Simulation summary

crystal	functional	remark	result
hexagonal tungsten diselenide (0001) on monoclinic alumina (100)	r²SCAN+rVV10	-	interface separation energy 0.397 J m⁻²; d_min (film–substrate) 3.24 Å; interface dipole barrier -0.107 eV
Fm-3m AgBr(100) on Pm-3m SrTiO3(100)	r²SCAN+rVV10	-	interface separation energy 0.912 J m⁻²; d_min (film–substrate) 2.35 Å; interface dipole barrier 2.23 eV
trigonal discandium carbide (0001) on hexagonal gallium nitride (112̄0), coincidence cell 2	r²SCAN+rVV10	this method failed a lab check: work of separation	interface separation energy 3.10 J m⁻²
Fm-3m CaO(100) on P-3m1 La2O2Se(0001)	r²SCAN+rVV10	-	interface separation energy 1.05 J m⁻²; d_min (film–substrate) 2.33 Å; interface dipole barrier -0.729 eV
monoclinic tricalcium tungstate (010) on tetragonal copper indium sulfide (110)	r²SCAN+rVV10	-	interface separation energy 1.09 J m⁻²; d_min (film–substrate) 1.98 Å; interface dipole barrier -0.910 eV
trigonal Ti₆O (101̄0) on cubic boron arsenide (110)	r²SCAN+rVV10	this method failed a lab check: work of separation	interface separation energy 3.43 J m⁻²
hexagonal cadmium bromide (0001) [4H polytype] on rhombohedral Ag₃AsSe₃ (112̄0)	r²SCAN+rVV10	-	interface separation energy 0.193 J m⁻²; d_min (film–substrate) 3.36 Å; interface dipole barrier -0.161 eV
orthorhombic titanium digermanide (001) on tetragonal molybdenum dioxide (101)	r²SCAN+rVV10	-	interface separation energy 2.15 J m⁻²; d_min (film–substrate) 2.06 Å
cubic sodium fluoride (100) on rhombohedral Y₆WO₁₂ (011̄2)	r²SCAN+rVV10	-	interface separation energy 0.607 J m⁻²; d_min (film–substrate) 2.16 Å; interface dipole barrier -1.56 eV
cubic lithium bromide (110) on tetragonal copper indium sulfide (110)	r²SCAN+rVV10	-	interface separation energy 0.692 J m⁻²; d_min (film–substrate) 2.49 Å; interface dipole barrier -0.681 eV
tetragonal tungsten trioxide (001) on trigonal strontium metaantimonate (101̄2)	r²SCAN+rVV10	-	interface separation energy 0.757 J m⁻²; d_min (film–substrate) 2.01 Å; interface dipole barrier -0.356 eV
orthorhombic gadolinium scandate (110) on monoclinic ditellurium pentoxide (001)	r²SCAN+rVV10	-	interface separation energy 1.82 J m⁻²; d_min (film–substrate) 2.01 Å; interface dipole barrier -2.16 eV
cubic potassium selenide (110) on cubic copper tantalum sulfide (110)	r²SCAN+rVV10	-	interface separation energy 1.16 J m⁻²; d_min (film–substrate) 2.29 Å; interface dipole barrier -1.04 eV
tetragonal calcium molybdate (001) on monoclinic yttrium niobate (010)	r²SCAN+rVV10	-	interface separation energy 1.43 J m⁻²; d_min (film–substrate) 2.41 Å; interface dipole barrier -0.214 eV
cubic sodium (100) on tetragonal zinc antimonate (100)	r²SCAN+rVV10	this method failed a lab check: work of separation	interface separation energy 2.29 J m⁻²
R-3m TlBiTe2(10-14) on F-43m SiC(110)	r²SCAN+rVV10	-	interface separation energy 1.42 J m⁻²; d_min (film–substrate) 2.35 Å; interface dipole barrier -0.954 eV